First-principles data

crystal & space group & case & theory & result \\
\hline
VSe2 & R-3m & - & vdW-DF2 & total magnetic moment per atom 0.35 Bohr magnetons per atom \\
LaSbS₂F₂ & Pmn2₁ & +1.5% biaxial strain in the (001) plane & DFT (r2SCAN) & energy difference ΔE with respect to the unstrained lattice 2.935 meV atom⁻¹; mean in-plane stress σ_∥ (positive = tensile) 1.567 GPa \\
HfNbO4 & I-4m2 & - & SCAN & DOS within ~0.2 eV of E_F 0.844 states/eV per atom \\
Cu₄Hg & I4/m & - & DFT (PBEsol) & elastic stiffness coefficient c33 163.5 GPa; elastic stiffness coefficient c44 68.04 GPa; Poisson's ratio (Hill) 0.388; longitudinal acoustic velocity (polycrystalline average) 4.091 km s⁻¹; polycrystalline transverse sound velocity 1.752 km s⁻¹; θ_D from the mean sound velocity 250.3 K \\